When a (100) film of Sr2ZnPAs (about 14 Å thick (on the ordered crystal's own axes), with N for the outermost P) is calculated with HSE06 hybrid DFT, the calculated lowest direct band-gap energy E_dir is 1.063 eV.

When a sheet of MnCoTe2 (P-4m2) (1 layer) is calculated with rVV10, the ΔEf is 0.09 eV per atom.

We ran vdW-DF-cx on the (010) surface of Ca₃Pt₄Si₂ (C2/m, no. 12) (8.5-Å-thick slab) and found that its work function φ is 3.74 eV.

We ran mBEEF on the Ge_{Al} defect (site 2 of 2) in Ga₃Al₄N₇ (C2/m, no. 12) (sublattice concentration 1/16) and found that its calculated maximum gap around the Fermi energy is 2.163 eV and its calculated occupied-unoccupied gap is 0.000 eV.